Relaxed structures from a DFT study of these cases:
- an O vacancy with 2 N in place of 2 O beside it near the interface of Al2O3 on GaN(0001)
- an O vacancy near the interface of Al2O3 on GaN(0001)

They can include metastable forms and reference structures, such as a clean host or a free molecule. Learned potentials proposed many of the starting structures, and made any amorphous part.

A periodic cell (Al52Ga75H4N77O76, charge +1, net moment 1 μB), relaxed in HSE06:
284
Lattice="11.4785 0 0 -0.4415 11.47 0 -0.3313 -0.3754 23.6772" pbc="T T T"
N 5.592 3.246 0.003
N 8.738 2.458 0.132
N 2.53 4.026 0.086
N 10.955 4.798 0.082
N 7.853 5.499 0.064
N 6.95 8.56 0.146
N 0.797 10.109 0.075
N 6.53 0.172 0.242
N 0.335 1.699 0.203
N 4.734 6.285 0.183
N 3.879 9.364 0.169
N 1.667 7.075 0.261
N 10.039 7.845 0.3
N 9.156 10.901 0.29
Ga 5.156 1.489 0.692
Ga 2.153 2.215 0.71
Ga 7.351 3.736 0.702
Ga 10.476 3.028 0.764
Ga 4.309 4.48 0.765
Ga 1.211 5.251 0.796
Ga 9.583 6.004 0.794
Ga 6.543 6.757 0.783
Ga 3.46 7.58 0.832
Ga 5.646 9.827 0.82
Ga 2.547 10.64 0.763
Ga 10.96 11.356 0.825
Ga 8.291 0.73 0.863
Ga 0.333 8.367 0.852
Ga 8.672 9.093 0.887
N 5.172 1.433 2.677
N 2.1 2.197 2.679
N 10.487 2.97 2.719
N 7.382 3.722 2.693
N 4.296 4.485 2.724
N 1.209 5.256 2.743
N 9.596 6.007 2.748
N 6.514 6.78 2.739
N 2.53 10.615 2.719
N 8.271 0.681 2.788
N 3.419 7.556 2.766
N 0.335 8.325 2.782
N 8.7 9.084 2.809
N 5.627 9.841 2.759
N 10.937 11.37 2.757
Ga 5.625 3.206 3.343
Ga 6.49 0.168 3.374
Ga 3.417 0.928 3.35
Ga 0.336 1.696 3.361
Ga 8.714 2.474 3.375
Ga 2.533 3.971 3.361
Ga 10.923 4.743 3.387
Ga 7.825 5.493 3.368
Ga 4.747 6.266 3.367
Ga 1.653 7.034 3.398
Ga 10.034 7.793 3.391
Ga 6.935 8.558 3.413
Ga 3.853 9.347 3.384
Ga 0.782 10.106 3.409
Ga 9.16 10.872 3.407
N 6.492 0.144 5.325
N 3.402 0.905 5.308
N 0.32 1.671 5.317
N 8.715 2.443 5.332
N 5.62 3.196 5.305
N 2.52 3.958 5.321
N 10.911 4.726 5.34
N 7.819 5.495 5.325
N 4.736 6.265 5.323
N 1.637 7.018 5.347
N 10.025 7.782 5.343
N 3.843 9.328 5.334
N 0.762 10.085 5.349
N 6.934 8.557 5.36
N 9.156 10.85 5.354
Ga 5.164 1.414 5.948
Ga 4.294 4.474 5.929
Ga 8.261 0.652 5.96
Ga 2.08 2.171 5.961
Ga 10.482 2.939 5.978
Ga 7.383 3.711 5.954
Ga 1.195 5.228 5.974
Ga 9.581 5.997 5.971
Ga 6.5 6.768 5.973
Ga 3.408 7.539 5.955
Ga 0.309 8.299 5.973
Ga 8.708 9.063 5.984
Ga 5.605 9.835 5.978
Ga 2.522 10.597 5.981
Ga 10.921 11.361 5.985
N 8.255 0.624 7.912
N 5.15 1.396 7.896
N 2.069 2.149 7.918
N 10.485 2.915 7.943
N 7.384 3.698 7.909
N 4.294 4.471 7.881
N 1.181 5.207 7.942
N 9.567 5.979 7.929
N 6.495 6.77 7.935
N 3.391 7.529 7.908
N 0.293 8.282 7.921
N 8.705 9.048 7.942
N 5.589 9.823 7.936
N 2.506 10.575 7.935
N 10.923 11.336 7.94
Ga 8.704 2.403 8.532
Ga 5.609 3.177 8.495
Ga 2.543 3.926 8.507
Ga 4.716 6.258 8.516
Ga 1.621 7.016 8.52
Ga 6.483 0.142 8.557
Ga 3.393 0.884 8.566
Ga 0.32 1.628 8.605
Ga 10.872 4.71 8.578
Ga 7.805 5.479 8.57
Ga 10.019 7.752 8.578
Ga 6.93 8.568 8.556
Ga 3.821 9.305 8.573
Ga 0.75 10.046 8.596
Ga 9.155 10.839 8.569
N 5.608 3.163 10.428
N 6.459 0.154 10.506
N 3.373 0.87 10.522
N 8.704 2.388 10.466
N 2.583 3.906 10.458
N 4.704 6.273 10.476
N 1.598 6.985 10.463
N 10.002 7.718 10.532
N 6.919 8.597 10.529
N 3.791 9.288 10.542
N 9.172 10.833 10.514
N 0.319 1.587 10.602
N 10.845 4.703 10.572
N 7.758 5.477 10.551
N 0.755 9.984 10.561
Ga 1.216 5.172 10.945
Ga 4.349 4.462 11.042
Ga 5.131 1.423 11.126
Ga 10.439 2.87 11.106
Ga 7.361 3.642 11.063
Ga 6.455 6.812 11.071
Ga 3.335 7.507 11.123
Ga 8.722 9.069 11.099
Ga 5.557 9.863 11.131
Ga 8.246 0.611 11.187
Ga 2.093 2.158 11.166
Ga 0.279 8.2 11.202
Ga 2.482 10.572 11.204
Ga 9.494 5.99 11.276
Ga -0.56 11.233 11.261
H 8.284 0.511 12.725
O 5.034 4.604 12.847
O 1.41 5.024 12.765
O 7.351 3.191 12.868
O 8.921 8.921 12.931
O 4.873 1.65 12.978
O 1.864 2.424 13.021
O 10.427 2.938 13.023
N 3.175 6.967 12.996
O 6.25 7.217 12.988
O 5.186 10.023 12.95
O 8.939 6.131 13.121
O 0.236 7.853 13.098
O -0.341 10.695 13.08
O 2.479 10.885 13.07
Al 0.555 3.647 13.632
Al 4.807 6.173 13.594
Al 1.346 6.543 13.698
Al 5.676 3.112 13.761
Al 8.075 7.602 13.765
Al 4.516 -0.195 13.948
Al 8.795 2.934 13.885
Al 10.501 9.154 14.026
Al 5.266 8.713 14.162
Al 1.067 11.094 14.221
Al 2.837 2.421 14.523
O -0.233 5.052 14.453
O 8.739 1.382 14.779
Al 9.656 5.757 14.827
O 6.936 8.688 14.913
O 4.189 3.504 14.958
O 9.569 7.698 15.012
O 5.678 0.523 15.091
O 8.941 4.149 15.108
O 4.137 9.693 15.113
O 0.54 0.814 15.193
O 3.22 0.789 15.163
N 4.807 6.974 15.236
O 0.726 9.619 15.185
O 9.5 10.306 15.221
Al 10.247 0.566 15.345
O 6.711 3.015 15.275
O 1.381 3.256 15.312
O 1.689 6.201 15.438
Al 7.143 1.229 15.665
O 7.556 6.086 15.816
Al 8.049 9.686 15.973
Al 0.44 4.977 16.136
Al 3.206 6.661 16.202
Al 7.518 4.338 16.26
Al 6.487 7.413 16.281
Al 4.619 0.913 16.54
O 10.464 5.977 16.563
O 7.349 11.134 16.615
Al 0.711 2.076 16.658
Al 4.432 3.964 16.681
O 10.418 1.612 16.771
Al 1.022 9.159 16.831
Al 4.034 9.307 16.799
O 2.597 8.226 16.887
Al 9.645 7.494 16.97
O 8.035 8.33 17.103
O 6.247 1.496 17.276
O 3.882 2.404 17.299
O 3.331 5.266 17.334
O 5.984 4.524 17.39
O 10.836 8.793 17.384
O 0.293 3.739 17.463
O 5.329 8.211 17.471
O 4.008 10.883 17.581
O 8.665 3.986 17.712
Al 9.593 2.527 17.988
Al 7.207 0.385 18.13
O 1.588 1.46 18.118
O 1.523 9.908 18.435
O 8.56 1.262 18.741
O 9.627 6.953 18.807
Al 9.041 5.254 18.917
Al 3.364 2.37 18.99
Al 10.381 9.48 18.974
Al 1.6 0.051 19.203
Al 5.874 4.646 19.209
Al 5.047 7.742 19.174
O -0.583 11.152 19.22
Al 0.407 3.524 19.325
O 2.22 3.733 19.347
Al 2.927 5.388 19.301
O 1.595 6.658 19.293
O 8.759 10.146 19.326
O 5.975 10.813 19.31
O 10.635 2.27 19.413
O 4.647 6.048 19.402
O 3.701 8.876 19.459
Al 4.143 10.721 19.456
O 10.695 4.887 19.593
Al 1.869 8.471 19.597
Al 9.92 0.607 19.686
O 3.403 0.652 19.657
O 4.85 3.273 19.703
O 7.499 5.123 19.795
Al -0.262 6.657 19.758
O 0.014 8.479 19.949
Al 7.199 9.678 19.86
O 6.528 8.109 19.963
O 1.57 -0.254 21.14
O 0.584 3.611 21.297
O 3.009 5.221 21.284
O 9.363 0.668 21.403
O 6.736 2.096 21.377
O 1.963 8.664 21.422
O 3.963 10.645 21.359
O 10.78 6.367 21.527
O 3.423 2.327 21.582
Al 5.25 2.96 21.6
O 8.961 3.859 21.598
O 5.769 4.794 21.589
O 7.319 9.752 21.627
Al 3.154 0.5 21.708
Al 7.576 5.121 21.731
O 8.033 6.92 21.735
O 4.81 7.668 21.706
Al 10.632 4.529 21.835
O 10.086 9.296 21.773
Al 0.471 9.65 21.833
Al 8.345 2.151 21.934
Al 2.257 3.693 21.869
Al 6.645 8.083 21.898
Al 4.449 5.922 22.004
Al 3.608 9.007 21.989
Al 9.639 7.551 22.158
Al 8.811 10.507 22.151
H 6.233 -0.222 22.9
H -0.013 1.304 22.862
H 1.327 6.726 22.92
N 3.085 0.527 23.667

A periodic cell (Al52Ga75H4N77O76, charge +1, net moment 1 μB), relaxed in HSE06:
284
Lattice="11.4785 0 0 -0.4415 11.47 0 -0.3313 -0.3754 23.6772" pbc="T T T"
N 7.826 5.485 0.043
N 8.714 2.444 0.133
N 2.501 4.012 0.069
N 10.927 4.783 0.097
N 6.929 8.544 0.143
N 0.781 10.089 0.051
N 6.513 0.16 0.244
N 0.317 1.684 0.2
N 4.719 6.273 0.161
N 3.872 9.347 0.163
N 1.651 7.06 0.255
N 10.017 7.822 0.297
N 9.136 10.886 0.283
Ga 5.138 1.476 0.686
Ga 2.139 2.199 0.697
Ga 7.328 3.726 0.691
Ga 4.286 4.465 0.747
Ga 10.454 3.008 0.767
Ga 1.192 5.236 0.792
Ga 9.55 5.989 0.794
Ga 6.527 6.74 0.774
Ga 3.446 7.564 0.825
Ga 0.314 8.353 0.839
Ga 5.634 9.817 0.823
Ga 2.527 10.622 0.752
Ga 10.945 11.335 0.81
Ga 8.275 0.716 0.863
Ga 8.658 9.08 0.883
N 5.165 1.426 2.677
N 2.095 2.189 2.673
N 10.478 2.959 2.721
N 7.372 3.715 2.689
N 4.288 4.48 2.714
N 1.203 5.249 2.739
N 9.585 6 2.748
N 6.505 6.774 2.734
N 2.525 10.605 2.715
N 10.932 11.359 2.75
N 8.262 0.672 2.788
N 3.414 7.549 2.761
N 0.328 8.318 2.774
N 8.693 9.076 2.807
N 5.621 9.835 2.76
Ga 3.411 0.92 3.348
Ga 5.615 3.2 3.341
Ga 6.483 0.161 3.376
Ga 0.334 1.686 3.354
Ga 8.703 2.466 3.372
Ga 2.529 3.965 3.355
Ga 10.917 4.737 3.381
Ga 7.816 5.486 3.364
Ga 4.741 6.258 3.366
Ga 1.649 7.028 3.392
Ga 10.029 7.787 3.388
Ga 6.928 8.553 3.414
Ga 3.85 9.339 3.386
Ga 0.778 10.097 3.404
Ga 9.155 10.866 3.404
N 6.492 0.14 5.33
N 3.407 0.905 5.312
N 0.331 1.67 5.314
N 8.713 2.438 5.331
N 5.621 3.195 5.31
N 2.528 3.96 5.319
N 10.918 4.728 5.335
N 7.824 5.495 5.32
N 4.741 6.266 5.324
N 1.646 7.019 5.342
N 10.034 7.785 5.343
N 3.852 9.327 5.34
N 0.771 10.083 5.349
N 6.938 8.562 5.362
N 9.159 10.852 5.353
Ga 4.299 4.478 5.938
Ga 8.257 0.647 5.967
Ga 5.17 1.411 5.954
Ga 2.091 2.177 5.963
Ga 10.484 2.938 5.959
Ga 7.388 3.714 5.952
Ga 1.205 5.233 5.969
Ga 9.587 5.999 5.965
Ga 6.509 6.771 5.97
Ga 3.413 7.539 5.963
Ga 0.321 8.296 5.973
Ga 8.714 9.065 5.984
Ga 5.612 9.836 5.999
Ga 2.533 10.596 5.984
Ga 10.927 11.36 5.978
N 8.25 0.62 7.927
N 5.166 1.397 7.909
N 2.093 2.17 7.93
N 10.492 2.919 7.917
N 7.401 3.711 7.909
N 4.311 4.487 7.897
N 1.202 5.222 7.938
N 9.585 5.989 7.921
N 6.524 6.782 7.925
N 3.407 7.534 7.919
N 0.324 8.284 7.927
N 8.725 9.058 7.942
N 2.533 10.582 7.943
N -0.541 11.342 7.935
N 5.607 9.829 7.968
Ga 8.716 2.402 8.517
Ga 5.628 3.181 8.486
Ga 2.556 3.956 8.527
Ga 4.755 6.285 8.525
Ga 6.482 0.148 8.613
Ga 3.41 0.892 8.574
Ga 0.33 1.645 8.574
Ga 10.894 4.712 8.55
Ga 7.825 5.497 8.575
Ga 1.647 7.016 8.552
Ga 10.043 7.764 8.563
Ga 6.956 8.568 8.578
Ga 3.84 9.301 8.602
Ga 0.774 10.056 8.582
Ga 9.168 10.848 8.572
N 8.716 2.373 10.448
N 5.641 3.171 10.418
N 3.379 0.884 10.543
N 2.607 3.961 10.505
N 10.878 4.692 10.518
N 4.779 6.312 10.471
N 1.633 6.986 10.518
N 10.047 7.739 10.515
N 6.976 8.596 10.543
N 0.794 10.011 10.545
N 9.199 10.857 10.524
N 6.433 0.17 10.605
N 0.333 1.626 10.555
N 7.809 5.49 10.561
N 3.822 9.271 10.575
Ga 7.405 3.655 11.016
Ga 4.412 4.508 10.997
Ga 1.203 5.179 11.02
Ga 2.093 2.19 11.125
Ga 10.441 2.882 11.086
Ga 8.773 9.085 11.103
Ga 8.261 0.622 11.222
Ga 5.091 1.487 11.19
Ga 9.578 5.984 11.224
Ga 6.511 6.807 11.192
Ga 3.402 7.47 11.197
Ga 0.312 8.238 11.177
Ga 5.599 9.822 11.166
Ga 2.526 10.567 11.214
Ga -0.51 11.291 11.207
O 5.21 4.716 12.742
H 8.314 0.488 12.766
O 7.419 3.19 12.833
O 1.069 5.09 12.878
O 4.638 2.081 13.009
O 1.837 2.431 12.969
O 10.384 2.932 12.981
N 3.169 6.855 13.028
O 6.6 7.292 13.043
O 9.1 8.985 12.958
O 5.294 9.752 13.005
O -0.169 10.862 13.022
O 9.269 6.167 13.076
O 0.29 8.005 13.124
O 2.631 10.828 13.099
Al 5.811 3.267 13.649
Al 1.409 6.683 13.63
Al 0.538 3.529 13.719
Al 8.271 7.596 13.677
Al 8.826 3.15 13.925
Al 4.221 5.582 13.866
Al 10.686 9.415 13.924
Al 4.198 10.807 14.013
Al 5.394 8.303 14.174
Al 1.654 -0.181 14.257
Al 3.043 2.443 14.299
O 4.047 3.96 14.837
O 10.994 4.492 14.782
O 5.614 0.496 14.945
O 8.733 1.615 14.854
Al 9.773 5.753 14.868
O 8.465 4.563 14.999
O 3.138 0.82 15.147
O 0.499 0.936 15.102
O 9.362 7.534 15.138
O 9.541 10.401 15.109
N 4.587 6.791 15.155
O 6.948 8.539 15.159
O 4.278 9.451 15.158
O 0.769 9.78 15.183
Al 10.231 0.683 15.328
O 6.532 3.058 15.28
O 1.576 3.225 15.304
O 1.548 6.189 15.362
Al 7.063 1.281 15.583
Al 8.102 9.777 15.873
Al 0.472 4.897 16.206
Al 3.033 6.656 16.209
Al 7.391 4.368 16.429
O 7.789 -0.257 16.472
Al 4.552 0.89 16.461
Al 0.799 2.076 16.608
O 10.577 6.01 16.604
Al 4.296 4.051 16.652
O 10.483 1.576 16.815
Al 6.887 7.636 16.778
Al 1.025 9.233 16.824
O 2.554 8.23 16.87
Al 4.063 9.22 16.852
Al 9.662 7.487 17.007
O 7.777 6.15 17.055
O 6.174 1.445 17.196
O 3.849 2.439 17.171
O 8.245 8.694 17.257
O 5.838 4.494 17.399
O 3.165 5.287 17.352
O 10.879 8.795 17.352
O 0.347 3.674 17.482
O 5.352 8.126 17.526
O 3.978 10.853 17.509
O 8.633 3.845 17.656
Al 7.191 0.372 18.04
Al 9.6 2.457 18.01
O 1.662 1.41 18.069
O 1.542 9.908 18.438
O 8.549 1.187 18.716
Al 8.88 5.378 18.652
O 9.622 7.078 18.837
Al 3.288 2.334 18.883
Al 10.319 9.422 18.956
Al 1.573 0.029 19.192
Al 5.806 4.615 19.233
O 5.952 10.797 19.225
O -0.602 11.113 19.152
Al 0.324 3.561 19.338
Al 2.852 5.368 19.329
O 1.547 6.652 19.304
Al 5.013 7.701 19.264
O 10.63 2.227 19.442
O 2.172 3.697 19.37
O 10.588 4.919 19.448
O 4.58 6.014 19.41
O 3.682 8.866 19.394
Al 4.112 10.716 19.413
O 8.762 10.164 19.48
O 3.402 0.645 19.637
Al 1.838 8.462 19.59
Al 9.906 0.55 19.697
O 4.787 3.22 19.67
O 7.459 5.099 19.743
Al -0.318 6.636 19.747
O 6.538 8.116 19.944
Al 7.162 9.712 19.887
O 0.003 8.502 19.979
O 1.547 -0.274 21.113
O 0.525 3.668 21.276
O 2.967 5.211 21.286
O 3.95 10.623 21.327
O 9.346 0.661 21.419
O 6.706 2.071 21.367
O 1.967 8.646 21.41
O 5.735 4.763 21.537
O 10.736 6.334 21.512
O 3.386 2.306 21.601
Al 5.206 2.918 21.572
O 8.925 3.838 21.603
O 4.791 7.652 21.643
Al 3.134 0.483 21.687
Al 7.555 5.098 21.668
O 7.999 6.902 21.721
O 7.243 9.767 21.653
Al 2.214 3.674 21.842
O 10.045 9.262 21.794
Al 0.438 9.609 21.788
Al 8.317 2.133 21.932
Al 10.571 4.524 21.868
Al 6.63 8.074 21.902
Al 4.423 5.897 21.984
Al 3.594 9.001 21.991
Al 8.778 10.488 22.137
Al 9.607 7.525 22.154
H 6.222 -0.238 22.903
H -0.042 1.287 22.859
H 1.318 6.707 22.914
N 3.07 0.504 23.656
N 5.239 2.856 23.67

A periodic cell (Al52Ga75H4N77O76), relaxed in HSE06:
284
Lattice="11.4785 0 0 -0.4415 11.47 0 -0.3313 -0.3754 23.6772" pbc="T T T"
N 5.571 3.231 0.002
N 8.718 2.445 0.132
N 2.507 4.014 0.071
N 10.932 4.788 0.08
N 7.831 5.484 0.057
N 6.932 8.545 0.14
N 0.778 10.096 0.071
N 6.513 0.16 0.236
N 0.317 1.688 0.197
N 4.717 6.271 0.18
N 3.861 9.35 0.155
N 1.65 7.064 0.253
N 10.019 7.827 0.294
N 9.135 10.886 0.274
Ga 5.138 1.474 0.684
Ga 2.139 2.204 0.698
Ga 7.332 3.723 0.695
Ga 10.458 3.017 0.757
Ga 4.287 4.465 0.754
Ga 1.193 5.238 0.783
Ga 9.56 5.99 0.79
Ga 6.527 6.742 0.775
Ga 3.445 7.569 0.823
Ga 0.314 8.354 0.842
Ga 5.628 9.814 0.807
Ga 2.529 10.625 0.755
Ga 10.94 11.342 0.811
Ga 8.276 0.715 0.855
Ga 8.656 9.08 0.877
N 5.166 1.425 2.672
N 2.094 2.191 2.672
N 10.482 2.963 2.713
N 7.376 3.714 2.689
N 4.289 4.477 2.717
N 1.204 5.25 2.733
N 9.59 6 2.746
N 6.509 6.772 2.733
N 5.622 9.834 2.749
N 2.525 10.607 2.714
N 10.93 11.363 2.748
N 8.266 0.673 2.781
N 3.415 7.55 2.758
N 0.329 8.318 2.774
N 8.696 9.076 2.801
Ga 3.412 0.922 3.344
Ga 5.619 3.199 3.337
Ga 6.486 0.16 3.367
Ga 0.333 1.69 3.354
Ga 8.71 2.467 3.368
Ga 2.528 3.966 3.356
Ga 10.921 4.737 3.382
Ga 7.821 5.486 3.364
Ga 4.743 6.258 3.361
Ga 1.65 7.027 3.391
Ga 10.031 7.787 3.387
Ga 6.931 8.552 3.406
Ga 3.85 9.34 3.378
Ga 0.777 10.099 3.4
Ga 9.156 10.865 3.401
N 6.5 0.143 5.318
N 3.408 0.907 5.303
N 0.329 1.672 5.311
N 8.724 2.441 5.324
N 5.626 3.194 5.299
N 2.527 3.96 5.316
N 10.924 4.725 5.334
N 7.829 5.493 5.321
N 4.745 6.263 5.316
N 1.649 7.017 5.337
N 10.037 7.783 5.34
N 3.853 9.327 5.327
N 0.77 10.084 5.341
N 9.164 10.849 5.347
N 6.943 8.556 5.351
Ga 5.173 1.412 5.946
Ga 7.391 3.708 5.949
Ga 4.302 4.473 5.93
Ga 8.268 0.652 5.957
Ga 2.088 2.174 5.962
Ga 10.491 2.94 5.976
Ga 1.208 5.234 5.977
Ga 9.594 5.996 5.968
Ga 6.51 6.767 5.97
Ga 3.418 7.538 5.955
Ga 0.325 8.297 5.972
Ga 8.717 9.062 5.982
Ga 5.617 9.833 5.977
Ga 2.532 10.597 5.975
Ga 10.931 11.362 5.98
N -0.093 -0.126 7.932
N 8.272 0.63 7.907
N 5.171 1.397 7.893
N 2.087 2.162 7.92
N 10.504 2.924 7.936
N 7.403 3.699 7.899
N 4.31 4.475 7.879
N 1.208 5.225 7.941
N 9.596 5.983 7.921
N 6.521 6.773 7.926
N 3.418 7.534 7.902
N 0.329 8.285 7.918
N 8.727 9.053 7.938
N 5.616 9.826 7.93
N 2.528 10.583 7.923
Ga 8.724 2.408 8.534
Ga 5.628 3.181 8.493
Ga 2.559 3.943 8.522
Ga 4.742 6.264 8.521
Ga 6.503 0.143 8.566
Ga 3.412 0.891 8.563
Ga 0.336 1.638 8.606
Ga 10.907 4.717 8.583
Ga 7.833 5.48 8.56
Ga 1.661 7.026 8.553
Ga 10.052 7.761 8.566
Ga 6.95 8.57 8.565
Ga 3.847 9.312 8.574
Ga 0.775 10.054 8.589
Ga 9.176 10.848 8.564
N 5.632 3.168 10.421
N 6.488 0.157 10.516
N 3.395 0.885 10.514
N 8.73 2.392 10.465
N 2.599 3.933 10.476
N 7.814 5.468 10.527
N 4.753 6.273 10.465
N 1.671 7.008 10.501
N 10.055 7.739 10.51
N 6.952 8.596 10.54
N 3.831 9.309 10.519
N 0.785 10.004 10.544
N 9.202 10.851 10.504
N 0.338 1.607 10.598
N 10.899 4.713 10.565
Ga 4.376 4.472 11.043
Ga 1.25 5.207 11.008
Ga 5.154 1.43 11.128
Ga 10.457 2.89 11.127
Ga 7.387 3.646 11.057
Ga 6.508 6.787 11.07
Ga 8.765 9.08 11.075
Ga 8.275 0.619 11.201
Ga 2.114 2.174 11.153
Ga 9.554 6.003 11.243
Ga 3.429 7.528 11.196
Ga 0.328 8.222 11.206
Ga 5.581 9.866 11.158
Ga 2.517 10.576 11.196
Ga -0.525 11.253 11.25
H 8.31 0.502 12.74
O 1.401 5.161 12.846
O 7.351 3.215 12.862
O 5.006 4.573 12.85
O 8.982 8.968 12.908
O 4.89 1.647 12.975
O 1.894 2.478 13
O 10.421 3 13.022
O 6.396 7.064 12.974
O 5.172 9.994 12.971
O 9.101 6.218 13.058
N 3.495 7.318 13.105
O 0.352 7.919 13.105
O -0.29 10.738 13.061
O 2.5 10.893 13.052
Al 4.884 6.141 13.618
Al 1.702 6.769 13.624
Al 0.615 3.673 13.663
Al 8.075 7.658 13.687
Al 5.687 3.11 13.77
Al 4.538 -0.22 13.947
Al 8.782 3.099 13.926
Al 10.541 9.239 14.004
Al 4.915 8.562 14.074
Al 1.114 11.123 14.241
Al 2.87 2.392 14.505
O -0.295 4.802 14.617
O 8.77 1.534 14.809
Al 9.802 5.847 14.775
O 6.887 8.624 14.888
O 4.217 3.454 14.959
O 8.68 4.489 15.013
O 9.428 7.673 15.025
O 5.674 0.539 15.094
O 3.203 0.744 15.138
O 4.056 9.681 15.133
O 9.478 10.362 15.138
O 0.542 0.837 15.173
O 0.698 9.635 15.184
Al 10.246 0.62 15.327
O 6.724 3.053 15.294
O 1.489 3.216 15.336
N 4.926 6.812 15.343
O 1.754 6.205 15.352
Al 7.139 1.29 15.663
Al 7.995 9.742 15.855
Al 0.49 5.023 16.175
Al 3.249 6.611 16.215
Al 7.475 4.408 16.374
Al 6.504 7.487 16.381
O 7.81 -0.252 16.536
Al 4.613 0.899 16.544
O 10.564 6.092 16.546
Al 0.746 2.096 16.651
Al 4.383 3.929 16.678
O 7.696 6.191 16.696
O 10.455 1.616 16.785
Al 0.959 9.088 16.817
Al 3.974 9.305 16.817
O 2.572 8.176 16.883
Al 9.439 7.447 16.978
O 8.003 8.585 17.152
O 6.22 1.489 17.289
O 3.842 2.369 17.293
O 5.911 4.427 17.42
O 3.258 5.212 17.351
O 10.768 8.754 17.351
O 0.341 3.756 17.471
O 5.274 8.256 17.505
O 3.972 10.881 17.591
O 8.672 3.901 17.69
Al 9.584 2.465 18.008
Al 7.2 0.36 18.093
O 1.598 1.445 18.127
O 1.494 9.863 18.411
O 8.554 1.206 18.747
Al 8.944 5.273 18.815
O 9.549 6.966 18.819
Al 10.344 9.451 18.924
Al 3.299 2.331 18.973
Al 1.58 0.012 19.181
Al 5.82 4.612 19.212
Al 5.004 7.726 19.183
O -0.596 11.125 19.176
Al 0.358 3.536 19.326
Al 2.881 5.364 19.298
O 1.548 6.631 19.29
O 5.967 10.779 19.274
O 10.631 2.237 19.427
O 2.184 3.703 19.396
O 4.601 6.029 19.395
O 8.766 10.144 19.415
O 10.614 4.88 19.548
O 3.66 8.861 19.491
Al 4.132 10.705 19.457
Al 1.822 8.442 19.592
O 3.378 0.621 19.672
Al 9.913 0.56 19.699
O 4.796 3.239 19.717
Al -0.334 6.639 19.724
O 7.456 5.073 19.781
Al 7.185 9.636 19.827
O -0.03 8.462 19.935
O 6.499 8.074 19.959
O 1.538 -0.282 21.132
O 0.537 3.625 21.294
O 2.977 5.217 21.289
O 9.35 0.655 21.416
O 6.707 2.071 21.385
O 1.925 8.637 21.422
O 3.95 10.63 21.364
O 10.744 6.347 21.51
O 3.386 2.303 21.598
Al 5.215 2.933 21.589
O 8.927 3.836 21.606
O 5.737 4.771 21.583
O 7.28 9.73 21.611
Al 3.125 0.478 21.696
Al 7.548 5.096 21.704
O 8.003 6.895 21.73
O 4.785 7.646 21.703
Al 2.223 3.68 21.84
Al 10.587 4.524 21.83
O 10.063 9.268 21.791
Al 0.437 9.625 21.823
Al 8.321 2.13 21.931
Al 6.618 8.064 21.887
Al 4.423 5.903 21.999
Al 3.579 8.986 21.967
Al 9.61 7.528 22.149
Al 8.778 10.479 22.127
H 6.215 -0.235 22.894
H -0.036 1.293 22.855
H 1.314 6.715 22.912
N 3.066 0.509 23.663
